Simulation summary

## Ba2ZnCdO2Se2 in Pm
r²SCAN results
remark: doubtful: the cell and its end members may not have kept one structure
BaZnOSe–BaCdOSe mixing energy (Pm endmembers as reference): 14.93 meV atom⁻¹